Calculated properties

At the HISS level, an O vacancy with 2 N in place of 2 O beside it near the interface of amorphous Al2O3 on bixbyite In2O3(001) (0.0 Å into the bixbyite In2O3 from interface 1) (remark: one site in one model; a metastable level in HSE06; involves a charge at which two N have bonded as N2 or its anion; includes a wider rearrangement of the stack; the same calculation in HSE06 missed its lab check) shows a +6/+5 thermodynamic transition level with respect to the VBM of bixbyite In2O3 of 2.05 eV and a +5/+4 thermodynamic transition level with respect to the VBM of bixbyite In2O3 of 1.31 eV.